MoSeTe [Pmn21], sheet, 2 layers / HSEsol (remark: doubtful) / valence band maximum below the vacuum level 5.3 eV
NaHg2 [P6/mmm] / DFT-PBE / lattice constant a 5.189 Å / lattice parameter c 3.319 Å / ρ_calc 9.101 g/cm3 / avg. NN distance r_NN 3.104 Å / min. internuclear distance 2.996 Å; vs experiment: a = 5.029, c = 3.23 Å (modified AlB2 type), density 9.96 g/cm³ (modified AlB2 type, X-ray density from lattice parameters)
YScAl2O6 [R3] / DFT-PBEsol / heat of formation -3.2 eV/atom
BeZn2SSe2 [P3m1], (11-20) surface, 9.5 Å film / SevenNet-0 (machine-learned potential) / E_surf 0.2 J/m2